Calculated properties

We ran PBEsol on the (0001) surface plane of MoPb<sub>2</sub> (space group P6<sub>2</sub>22) (7.6 Å thin film) and found that its nearest-neighbor distance averaged over all atoms is 2.762 Å, its distance between the top and bottom atomic planes of the slab is 5.692 Å and its shortest interatomic distance is 2.405 Å.
We ran r2SCAN on the (0 1 0) surface plane of MnP-type chromium arsenide (7.2 Å thin film) and found that its density of states N(E) averaged over approximately E<sub>F</sub> ± 0.4 eV is 0.389 states/eV per atom, its spin polarisation of the electronic states near the Fermi level is 80.24 % and its highest spin magnetic moment among all atomic sites is 3.372 Bohr magnetons.
When the (10-10) surface plane of wurtzite gallium arsenide (space group P6<sub>3</sub>mc) (13.7 Å thin film) is calculated with SCAN, the calculated E<sub>g</sub>^dir is 1.101 eV. In the lab, bulk GaAs (sphalerite, F-43m) shows a band gap of 1.43 eV (at Γ).
We ran r2SCAN+D3(BJ) on a neutral Li interstitial defect in ScYSi<sub>2</sub>O<sub>7</sub> (space group C2) (33 atoms/cell) and found that its calculated largest spacing between adjacent energy levels near the Fermi level is 5.406 eV and its calculated E<sub>LUMO</sub> − E<sub>HOMO</sub> is 0.000 eV.